When a Ga atom (bonded to 4 O; 3.89 Å from the defect) at interstitial H (charge -1; as a hydroxyl; nearest metals Ga at 2.3 Å, Zn at 2.4 Å, Ga at 2.5 Å, Ga at 2.5 Å and Zn at 2.7 Å) in a-GaZnO (Ga:Zn = 2:1) is calculated with LAK on r²SCAN geometries (remark: such values missed their lab check; a learned potential made the glass; metals trap two of the electrons; includes a lasting rearrangement of the glass), the quadrupole coupling C_Q of ⁷¹Ga is -20.6 MHz.